| crystal | symmetry | system | functional | remark | result |
|---|---|---|---|---|---|
| monoclinic hafnium oxide | - | P atom occupying an O lattice site (P<sub>O</sub>), 3-fold O site, q = +1, relaxed to an off-site P_i–V_O-like geometry, no phonon–carrier scattering, isotropic average | HSE06 (partly with r²SCAN force constants) + T-matrix and Boltzmann transport | the same calculation in r2SCAN missed its lab check on dopants that give free carriers; the defect's scattering is probably a little low; the host's anharmonic force constants fit less well than usual | lattice thermal conductivity at 300 K (1e17 defects/cm³) 13.1 W/(m K); lattice thermal conductivity at 300 K (1e18 defects/cm³) 13.0 W/(m K); lattice thermal conductivity at 300 K (1e19 defects/cm³) 12.6 W/(m K); lattice thermal conductivity at 300 K (1e20 defects/cm³) 10.1 W/(m K); lattice thermal conductivity at 300 K (1e21 defects/cm³) 5.18 W/(m K) |
| monoclinic zirconia | - | Ge atom occupying a Zr lattice site neighboring a Nb atom occupying a Zr lattice site (Ge<sub>Zr</sub>–Nb<sub>Zr</sub>), charge +1, atom: Ge with 6 O at 1.86 to 2.15 Å, part of the defect | HSE06 ΔSCF on r²SCAN geometries | such values missed their lab check | core-level Ge 2p binding-energy shift (relative to Ge on Zr's site at charge 0) 0.15 eV |
| AlTi<sub>2</sub>C | P6<sub>3</sub>/mmc, hexagonal | (0001) surface, MAX-phase structure, 27.4 Å slab, relaxed in the 1×1 cell, cut between atomic planes 2.28 Å apart, with Ti outermost on one side and Al on the other, on the side cut with Ti outermost, for the C atom 1.10 Å below the outermost atom | r2SCAN | r2SCAN probably overstates the clean faces' magnetism | outward displacement from the bulk site 0.00 Å; lateral displacement from the bulk site 0.00 Å; Bader charge -2.16 e; shortest C-Ti distance 2.081 Å; atomic magnetic moment 0.03 μB |
| Si-site S at the commensurate tetragonal MoSi<sub>2</sub>(110)/TiN(111) heterointerface, Ti-terminated on the TiN side | - | 0.71 nm² of interface per solute atom, surface cell ratio 4:9, relative rotation 0.1°, residual TiN strain 0.9% / 0.6% | RPBE | not checked against measurements; an idealized interface, with no sites tried inside the TiN | segregation energy from a substitutional site in bulk MoSi2 (negative if bound) (most stable site) -1.18 eV |
| reaction Ni(CH2CHCH2)(Cp)* → Ni(cyclo[CCHCHCHCH])(CH2CHCH2)* + H* on Ni/Si-terminated NiSi(111) precovered with 2.6 Si per nm² | - | 1.16 nm² of surface per periodic cell | harmonic transition-state theory on r²SCAN+rVV10//rev-vdW-DF2 | the same calculation in rev-vdW-DF2 missed its lab check on clean surfaces' barriers; may be too fast, as any rise to the separated fragments isn't counted | log10 of the forward rate constant in s⁻¹ (200 °C) -0.6; log10 of the forward rate constant in s⁻¹ (300 °C) 1.8; log10 of the forward rate constant in s⁻¹ (400 °C) 3.5; log10 of the reaction probability per collision from the gas (300 °C) -0.1 |
| Ti/Au(111) (single adatom, 3% biaxial compression) | - | - | RPBE | the same calculation in r2SCAN+rVV10 missed its lab check on metal adatoms; a lower site may have been missed; the adatom is metastable, as it's lower once it enters or rearranges the surface | adsorption energy from the free atom (negative if bound) -3.459 eV |
| VN | P-6m2 | Cr on V's site, rich limits set by the pure elements or spontaneous vacancies, ignoring other compounds | PBEsol on r²SCAN geometries | not checked against measurements | solution energy (V-rich, Cr from bulk Cr) 0.98 eV; solution energy (N-rich, Cr from bulk Cr) -1.78 eV |
| (0001) face of bare rhenium | - | ordered monolayer of the amine C8H19N (R-NH2 → RNH2*, R = octyl), 4.36 molecules/nm², 2 per cell | BEEF-vdW on rev-vdW-DF2 geometries | this kind of calculation missed its lab check; such changes were mostly too negative | change in work function on coating -2.83 eV |
| amorphous oxide of In and Zn in the atomic ratio 5:1 | - | O atom (of a hydroxyl; neighbours Zn at 2.06 Å (which has 4 O), In at 2.21 Å (5 O), In at 2.46 Å (6 O); H at 0.972 Å; 0.97 Å from the defect) at an O vacancy holding two H (charge +2; as one H on metal and a hydroxyl; the missing O was bonded to 3 In; nearest metals In at 2.0 Å, In at 2.1 Å, In at 2.3 Å, Zn at 3.4 Å and In at 3.6 Å) | LAK on r²SCAN geometries | such values missed their lab check; a learned potential made the glass | quadrupole coupling C_Q of ¹⁷O -6.19 MHz; field-gradient asymmetry η 0.48 |
| the reaction Rh(CH2CHCH2)(CO)2* → Rh(CH2CHCH2)(CO)* + CO* on Al/Rh-terminated RhAl(110) precovered with 2.0 CH3CH(CH2)CH3 per nm² | - | 1.01 nm² cell | rev-vdW-DF2 | this method missed its lab check on clean surfaces' barriers; the layer rearranges into a higher form than its reference, and a lower one may exist | activation barrier from the adsorbed reactant 0.32 eV; energy of the transition state relative to the gas-phase reactant -2.75 eV; energy of the transition state less that on the clean surface, both relative to the gas -0.08 eV |
| pre-reaction complex of the gas-phase oxidative addition RhCl(CO) + PH<sub>3</sub> → RhH(PH<sub>2</sub>)Cl(CO) | - | spin multiplicity 3 | ωB97X-D3(BJ) | - | entropy at 298 K and 1 bar relative to the separated reactants -120.6 J/(mol K); total Hirshfeld charge on the first reactant's atoms -0.19 e; net spin population on the first reactant's atoms 1.86 |
| the reaction SiH3CH3* → CH3* + SiH3* on Co/Si-terminated CoSi(100) precovered with 6.8 CH3 per nm² | - | 1.17 nm² cell | RPBE//rev-vdW-DF2 | the layer rearranges into a higher form than its reference, and a lower one may exist | reverse activation barrier from the separately adsorbed products 0.93 eV; energy of the transition state relative to the gas-phase reactant 2.34 eV |